monoclinic Ca3PbBr6Cl2 (C2/m) | r2SCAN+rVV10 | mean Bader basin volume (Ca): 13.8 Å³ | mean Bader basin volume (Pb): 24.5 Å³ | mean Bader basin volume (Br): 40.0 Å³ | mean Bader basin volume (Cl): 35.6 Å³
rhombohedral Ce2Ir5B2 (R-3m) | DFT-r2SCAN | electrons per atom (filled shells, Ce 5d): 2.4 | band centre from the Fermi level (filled shells, Ce 5d): -2.97 eV | electrons per atom (filled shells, Ce 4f): 1.1 | band centre from the Fermi level (filled shells, Ce 4f): -0.87 eV | electrons per atom (filled shells, Ir 5d): 7.8 | band centre from the Fermi level (filled shells, Ir 5d): -3.32 eV
Hf6CuTe2 (P-62m) | DFT-r2SCAN | states at the Fermi level: 0.38 per eV per atom
santite (KB5O6(OH)4·2H2O) | r2SCAN+rVV10 | shear modulus: 9.7 GPa | Young's modulus: 26.1 GPa | Poisson ratio: 0.35 | density: 1.82 g/cm³ | hydrostatic bulk modulus: 27.7 GPa | universal anisotropy index: 3.8 [measured: density = 1.74 g/cm³ (santite, measured specific gravity)]
trigonal SrIrTeO6 (P-31c) | DFT-r2SCAN | shear modulus: 46.2 GPa | Young's modulus: 121 GPa | Poisson ratio: 0.31 | density: 6.51 g/cm³ | hydrostatic bulk modulus: 94.0 GPa | universal anisotropy index: 0.92
hexagonal Ti4GaSiN2 (P-6m2) | DFT-r2SCAN | field gradient Vzz (N): 0.16 ×10²¹ V/m² | field gradient's asymmetry (N): 0.00 | quadrupole coupling size (N): 0.081 MHz | highest NQR line (N): 0.061 MHz
cubic TiFe4Ga (F-43m) | DFT-r2SCAN (remark: metallic, and in good metals electrons carry most of the heat) | electronic thermal conductivity by Wiedemann Franz at 300 K (PBEsol): 35 W/(m K) | bulk over shear modulus: 1.77 | longitudinal sound speed: 5.95 km/s | transverse sound speed: 3.38 km/s | mean sound speed: 3.76 km/s | Debye temperature: 479 K | minimum lattice thermal conductivity: 1.3 W/(m K)
monoclinic MgSc2V2O8 (C2) | DFT-HSE06 | calculated band gap: 2.78 eV